DFT results

orthorhombic GaBi in Fmmm, no. 69 / r²SCAN+rVV10 / resistivity × MFP, worst axis 13.4 ×10⁻¹⁶ Ω m²
Sc2IrPdAl4 in Amm2 / DFT-r2SCAN / resistivity × MFP, worst axis 17.9 ×10⁻¹⁶ Ω m²
orthorhombic Y2NiPt2 in Immm, no. 71 / DFT-r2SCAN / resistivity × MFP, worst axis 18.1 ×10⁻¹⁶ Ω m² / degree of transport spin polarisation 14 %
tetragonal LaYPt4Ge4 in P4mm, no. 99 / DFT-r2SCAN / resistivity × MFP, worst axis 42.7 ×10⁻¹⁶ Ω m²
orthorhombic NiIrGe2 in Pmn21, no. 31 / DFT-r2SCAN / resistivity × MFP, worst axis 58.6 ×10⁻¹⁶ Ω m²
HfTi2Ni3PdAs4 in Pm / DFT-r2SCAN / resistivity × MFP, worst axis 181 ×10⁻¹⁶ Ω m²
tetragonal CaNi2Al9 in I41/amd, no. 141 / DFT-r2SCAN / resistivity × MFP, worst axis 26.4 ×10⁻¹⁶ Ω m²
Fe2Pd8Pt in Immm / DFT-r2SCAN / resistivity × MFP, worst axis 23.1 ×10⁻¹⁶ Ω m² / degree of transport spin polarisation 56 %